DFT results

HSE06 ΔSCF on r2SCAN+rVV10 geometries run on α-cristobalite SiO2(101) surface with 4.9 F atoms per nm², surface F atom (bonded to Si, and to Ta of the adsorbate; 0.5 Å below the adsorbate-free surface's top heavy atom) beside intact adsorbed TaCl5, coverage 0.61 per nm² (remark: its lab check passed, but had no case like this) finished: EB(F 1s) (adsorbate-free surface E_vac = 0, calibrated to one experimental line) = 693.74 eV
PBEsol ΔSCF on r2SCAN+rVV10 geometries run on bare, unpassivated (0001) surface of the α polymorph of Al2O3, F atom (in F3S; bonded to S; F-S 1.56 Å; one of 2 alike) of reacted SF4 (split into F3S (on O) and F (on Al)), coverage 0.73 per nm² (remark: its lab check passed, but had no case like this; other products may be lower; less sure, as electrons probably drifted into a level that the hole pulls down) finished: EB(F 1s) (adsorbate-free surface E_vac = 0, calibrated to one experimental line) = 692.89 eV
LAK ΔSCF on r2SCAN geometries run on orthorhombic Hf0.5Zr0.5O2 between TiN(111) electrodes with 5.6 more O per nm², added F atom (bonded to 6 Ti at 2.19 to 2.45 Å; 1.0 Å into the electrode from the electrode's outer plane that the polarization points towards) at F on N's site (1.0 Å into the electrode from the electrode's outer plane that the polarization points towards) in a stack (remark: atoms' shifts narrowly missed their lab check; one small model of the interface; the oxide has a head-to-head domain wall) finished: F 1s core-electron binding energy (CEBE) from the Fermi level, with one-line calibration to experiment = 687.34 eV
PBEsol ΔSCF on r2SCAN+rVV10 geometries run on aminated monoclinic HfO2(001), with 3.8 bridging NH2 and 3.8 bridging OH per nm², F atom (in F2N; bonded to N; F-N 1.39 Å) of reacted NF3 (split into F2N (on N) and F (on Hf)), coverage 0.95 per nm² (remark: its lab check passed, but had no case like this; the surface is metastable, as it has a lower form; other products may be lower; less sure, as electrons probably drifted into a level that the hole pulls down) finished: EB(F 1s) (adsorbate-free surface E_vac = 0, calibrated to one experimental line) = 692.19 eV